DFT results

ScIrCl<sub>6</sub> (space group C2, No. 5) by r2SCAN+rVV10 → Sc-site V<sub>zz</sub> 0.42 ×10²¹ V/m², η<sub>Q</sub>(Sc) 0.39, unsigned quadrupole coupling constant (QCC) of Sc 2.23 MHz, highest nuclear quadrupole resonance frequency of scandium 0.470 MHz
V10Ge7 (space group P-31m) by r2SCAN → ΔH<sub>f</sub> -0.37 eV/atom